DFT results

1. Sr4Ag2O (I4/mmm): DFT-r2SCAN daylight through a 10 nm film 65 %, width of hyperbolic range 0.00 eV, mean interband ε2 from 800 to 2500 nm 23
2. BaSnSe2F (P4/nmm): r2SCAN+rVV10 daylight through a 10 nm film 51 %, width of hyperbolic range 0.63 eV, mean interband ε2 from 800 to 2500 nm 3.1
3. orthorhombic BaPdH4 (Cmcm): DFT-r2SCAN daylight through a 10 nm film 78 %, width of hyperbolic range 0.46 eV, mean interband ε2 from 800 to 2500 nm 11
4. monoclinic SrC (strontium monocarbide) (C2/m): r2SCAN+rVV10 daylight through a 10 nm film 79 %, width of hyperbolic range 0.63 eV, mean interband ε2 from 800 to 2500 nm 8.7
5. rhombohedral Ca2RhP (R3m): r2SCAN+rVV10 daylight through a 10 nm film 62 %, width of hyperbolic range 0.36 eV, mean interband ε2 from 800 to 2500 nm 25
6. tetragonal LiYbNb2O6F (I-4m2): DFT-r2SCAN daylight through a 10 nm film 95 %, width of hyperbolic range 0.53 eV, mean interband ε2 from 800 to 2500 nm 0.57
7. hexagonal Ir6Ga3Sn2B2 (P-62m): DFT-r2SCAN daylight through a 10 nm film 32 %, width of hyperbolic range 0.00 eV, mean interband ε2 from 800 to 2500 nm 33
8. monoclinic Ca3Ge2N2 (P21/m): DFT-r2SCAN daylight through a 10 nm film 55 %, width of hyperbolic range 1.02 eV, mean interband ε2 from 800 to 2500 nm 1.5
9. tetragonal Li2Mg2PdAuGa2 (P-4m2): DFT-r2SCAN daylight through a 10 nm film 76 %, width of hyperbolic range 0.00 eV, mean interband ε2 from 800 to 2500 nm 15
10. hexagonal Ca2MgAg3 (P63/mmc): DFT-r2SCAN daylight through a 10 nm film 50 %, width of hyperbolic range 0.00 eV, mean interband ε2 from 800 to 2500 nm 40
11. monoclinic LaYC4 (C2/m): DFT-r2SCAN daylight through a 10 nm film 85 %, width of hyperbolic range 0.00 eV, mean interband ε2 from 800 to 2500 nm 4.5
12. monoclinic La5As4Se (C2/m): r2SCAN+rVV10 daylight through a 10 nm film 48 %, width of hyperbolic range 0.00 eV, mean interband ε2 from 800 to 2500 nm 0.38